Simulation summary

| Compound | Space group | Case | Method | Remark | Result |
|---|---|---|---|---|---|
| Ir2NiO6 | P42/mnm | (100) surface, 6.6 Å film | BEEF-vdW | - | work function 6.6 eV |
| ZrSc7Pt4Zn2 | Cm, no. 8 | dopant pair: middle | DFT (r2SCAN) | - | shortest Zr···Zr pair distance d_min 4.402 angstrom |
| TlFeSe2 | C2/m | (100) surface, 15.4 Å film | DFT (LDA) | not the ground state; doubtful | density of states within about 0.2 eV of the Fermi energy 0.631 states/eV per atom |
| Ag2PbBr4 | C2/m | (110) surface, 8.5 Å film | PET-MAD-S 1.6 (machine-learned potential) | - | surface energy 0.2 J/m² |